Calculated properties

Calculations on Ni₂PtCo₃FeMn (P2/m, no. 10) (biaxially strained by +3.6% in the (001) plane) with HSE12 yield a magnetic moment per atom of 1.91 Bohr magnetons per atom.
Calculations on Cu₈CoTi₇ (Pmm2, no. 25) (uniaxially strained by +3% along [001], zero transverse strain) with EAM (force field) yield an energy difference ΔE with respect to the unstrained lattice of 4.678 meV per atom and a uniaxial stress σ (positive in tension) of 3.264 GPa.